| crystal | space group | functional | remark | result |
|---|---|---|---|---|
| GaY | Cmcm, #63 | PBEsol | - | min. optical phonon freq. at Γ (imag. as negative) 97.83 cm^-1 |
| SiWO5 | C2/c | PBEsol | - | volume 12.8 A^3/atom |
| In$_2$AlPd$_9$ | Immm, #71 | PBEsol | without LO-TO splitting | maximum zone-center phonon frequency (no LO-TO splitting) 252 cm^-1 |
| Mg$_4$SiGeO$_8$ | F-43m, #216 | PET-MAD-S 1.6 (machine-learned potential) | - | directionally averaged lattice thermal conductivity κ$_L$ at 300 K 21.49 W/m·K; Tr(κ$_L$)/3 at 300 K with zero isotopic mass variance 22.18 W/m·K |